Sr14Fe14O39 (P1) | r2SCAN+U | effective hole mass along a direction 7 degrees from the crystallographic b axis: 2.5 m_0 | valence-band hole effective mass at an angle of 7° to the reciprocal axis a*: 6.3 m_0 | hole effective mass at 5° from the normal to the ab plane: 40 m_0
NaBiMoO4(SO4) (I-4) | r²SCAN | hole effective mass in the ab plane: 1.2 m_0 | effective mass of holes in the c direction: 4.2 m_0
C2H6N2O (P2_12_12_1) | r2SCAN+rVV10 | mh* (∥ b): 8.8 m_0 | effective mass of holes in the c direction: 10 m_0 | effective mass of holes in the a direction: 49 m_0
CaPuI6 (R-3) | r2SCAN+rVV10 | hole effective mass in the ab plane: 4.8 m_0 | effective mass of holes in the c direction: 1.5 m_0
BiCuS2 (Pm) | r²SCAN | hole mass along an axis tilted 4° from [10−1]: 0.40 m_0 | mh* (∥ b): 1.4 m_0 | valence-band hole effective mass at an angle of 24° to the reciprocal axis a*: 1.9 m_0
RbNd2CuSeS3 (Cmcm) | r2SCAN+rVV10 | effective mass of holes in the a direction: 0.40 m_0 | effective mass of holes in the c direction: 1.4 m_0 | mh* (∥ b): 5.4 m_0
Sr5Zr3F22 (P2_12_12) | r²SCAN | mh* (∥ b): 9.5 m_0
Ag2PdF4 (P2_1/c) | r²SCAN | hole effective mass at 16 degrees from the crystallographic c direction: 1.6 m_0 | mh* (∥ b): 2.2 m_0 | valence-band hole effective mass at an angle of 16° to the reciprocal axis a*: 3.3 m_0
Fr3Ca2I2Br5 (I4/mmm) | r2SCAN+rVV10 | hole effective mass in the ab plane: 2.3 m_0 | effective mass of holes in the c direction: 18 m_0
BiIn2Te4 (P4/nnc) | r2SCAN+rVV10 | hole effective mass in the ab plane: 0.37 m_0 | effective mass of holes in the c direction: 2.6 m_0
CuGaAlO4 (P4_122) | r²SCAN | effective mass of holes in the c direction: 22 m_0
C15H12N2O4S (P-1) | r2SCAN+rVV10 | effective hole mass along a direction 2 degrees from the crystallographic b axis: 1.1 m_0 | valence-band hole effective mass at an angle of 17° to the reciprocal axis a*: 6.7 m_0 | hole effective mass at 2° from the normal to the ab plane: 38 m_0
Ca3ScRhO6 (R-3c) | r²SCAN | hole effective mass in the ab plane: 3.4 m_0 | effective mass of holes in the c direction: 1.3 m_0
Ba2MgS2Br2 (I4/mmm) | r2SCAN+rVV10 | hole effective mass in the ab plane: 0.63 m_0
TlBaPSe4 (P2_1/m) | r2SCAN+rVV10 | mh* (∥ b): 0.31 m_0 | effective mass of holes at 8° to the a-axis: 3.3 m_0 | hole effective mass at 8° from the normal to the ab plane: 9.8 m_0
MnFe(BO3)2 (P-1) | r2SCAN+U | hole effective mass at 28° from the normal to the ac plane: 0.68 m_0 | hole mass along an axis tilted 14° from [110]: 1.8 m_0 | hole effective mass at 9 degrees from the crystallographic c direction: 2.7 m_0
BaGdCuTeSe2 (Cmcm) | r2SCAN+rVV10 | effective mass of holes in the a direction: 0.27 m_0 | effective mass of holes in the c direction: 0.98 m_0 | mh* (∥ b): 2.7 m_0
Cs2MnCl5 (I4mm) | r2SCAN+U+rVV10 | hole effective mass in the ab plane: 3.0 m_0 | effective mass of holes in the c direction: 1.3 m_0
YbPdF6 (R-3) | r²SCAN | hole effective mass in the ab plane: 3.6 m_0 | effective mass of holes in the c direction: 2.8 m_0
SrNi2Fe(PO4)3 (Imma) | r2SCAN+U | effective mass of holes in the a direction: 4.1 m_0 | mh* (∥ b): 8.7 m_0 | effective mass of holes in the c direction: 14 m_0
C2H14B2N2 (P2_1/c) | r2SCAN+rVV10 | effective mass of holes at 5° to the a-axis: 4.1 m_0 | mh* (∥ b): 12 m_0 | hole effective mass at 5° from the normal to the ab plane: 18 m_0
HoYAc2O6 (P2_1/c) | r²SCAN | effective mass of holes at 2° to the a-axis: 2.4 m_0 | mh* (∥ b): 4.3 m_0 | hole effective mass at 2° from the normal to the ab plane: 4.8 m_0
BiMgSe2I (C2/m) | r2SCAN+rVV10 | mh* along [101]: 0.54 m_0 | mh* (∥ b): 0.85 m_0 | hole mass along an axis tilted 17° from [10−1]: 5.6 m_0
OsCl2F2 (Cmmm) | r2SCAN+rVV10 | effective mass of holes in the c direction: 0.57 m_0 | mh* (∥ b): 3.3 m_0 | effective mass of holes in the a direction: 30 m_0
Cu10Te4S13 (Cm) | r²SCAN | hole effective mass at 11 degrees from the crystallographic c direction: 0.63 m_0 | mh* (∥ b): 1.9 m_0 | valence-band hole effective mass at an angle of 11° to the reciprocal axis a*: 2.0 m_0
Cd(NH3)2S (C2/c) | r2SCAN+rVV10 | effective mass of holes in the c direction: 0.60 m_0 | mh* (∥ b): 3.1 m_0 | mh* normal to the bc plane: 19 m_0
NaAuThSe3 (Cmcm) | r2SCAN+rVV10 | effective mass of holes in the a direction: 0.36 m_0 | effective mass of holes in the c direction: 1.5 m_0 | mh* (∥ b): 48 m_0
Ba2AsP (Cm) | r2SCAN+rVV10 | mh* (∥ b): 0.15 m_0 | hole effective mass at 22 degrees from the crystallographic c direction: 0.41 m_0 | hole mass along an axis tilted 6° from [101]: 1.2 m_0
Nowotny chimney-ladder Tc4Si7 | r²SCAN | hole effective mass in the ab plane: 0.74 m_0 | effective mass of holes in the c direction: 3.0 m_0
MgHgSe2 (P21/m) | r2SCAN+rVV10 | valence-band hole effective mass at an angle of 6° to the reciprocal axis a*: 0.16 m_0 | hole effective mass at 6 degrees from the crystallographic c direction: 1.5 m_0 | mh* (∥ b): 11 m_0
TbY3V4O16 (C222) | r²SCAN | mh* (∥ b): 3.5 m_0 | effective mass of holes in the c direction: 3.6 m_0 | effective mass of holes in the a direction: 7.0 m_0
Fr2O2 (Immm) | r2SCAN+rVV10 | effective mass of holes in the c direction: 1.1 m_0 | mh* (∥ b): 1.5 m_0 | effective mass of holes in the a direction: 2.9 m_0